Na3NiH5 (Cmcm) by r2SCAN shifted to the HSE06 gap -> refractive index at 589 nm (along a) 2.24, refractive index at 589 nm (along b) 3.04, refractive index at 589 nm (along c) 2.21
C$_{17}$H$_{16}$O$_2$ (P2$_1$) by r2SCAN+rVV10 shifted to the HSE06 gap -> refractive index at 589 nm (along b) 1.76, refractive index at 589 nm (at 11° from c) 1.81, refractive index at 589 nm (at 18° from a) 1.90
LiGa$_4$I$_5$ (I4) by r2SCAN+rVV10 shifted to the HSE06 gap -> refractive index at 589 nm (across c) 3.05, refractive index at 589 nm (along c) 3.20
LiHf$_2$VF$_{11}$ (C2/m) by r2SCAN+U shifted to the HSE06 gap -> refractive index at 589 nm (along c) 1.50, refractive index at 589 nm (along b) 1.53, refractive index at 589 nm (perpendicular to the bc plane) 1.56
FrNaF$_2$ (P4/nmm) by r2SCAN shifted to the HSE06 gap+SOC -> refractive index at 589 nm (across c) 1.53, refractive index at 589 nm (along c) 1.54
CeLa₃Rb₄Se₈ (#166) by r2SCAN+rVV10 shifted to the HSE06 gap -> refractive index at 589 nm (across c) 2.16, refractive index at 589 nm (along c) 2.05
CdCoCl$_4$ (C2/m) by r2SCAN+U+rVV10 shifted to the HSE06 gap -> refractive index at 589 nm (perpendicular to the bc plane) 1.85, refractive index at 589 nm (along b) 1.90, refractive index at 589 nm (along c) 1.91
Ba$_3$MgSn$_2$ (Ibam) by r2SCAN shifted to the HSE06 gap -> refractive index at 589 nm (along a) 3.40, refractive index at 589 nm (along b) 3.97, refractive index at 589 nm (along c) 3.63
C$_5$H$_6$AgNO$_3$ (P2$_1$/c) by r2SCAN+rVV10 shifted to the HSE06 gap -> refractive index at 589 nm (at 30° from a) 1.68, refractive index at 589 nm (along b) 1.76, refractive index at 589 nm (at 52° from c) 1.82
RbSbCl$_6$ (C2/c) by r2SCAN+rVV10 shifted to the HSE06 gap -> refractive index at 589 nm (along b) 1.87, refractive index at 589 nm (nearly perpendicular to the ab plane) 1.88, refractive index at 589 nm (at 4° from a) 1.89
C3H8MgN2O6 (P212121) by r2SCAN+rVV10 shifted to the HSE06 gap -> refractive index at 589 nm (along a) 1.51, refractive index at 589 nm (along b) 1.52, refractive index at 589 nm (along c) 1.53
UBa₂Cs₃Te₆ (#12) by r2SCAN+rVV10 shifted to the HSE06 gap -> refractive index at 589 nm (along b) 2.49, refractive index at 589 nm (at 29° from c) 2.50, refractive index at 589 nm (at 11° from a) 2.78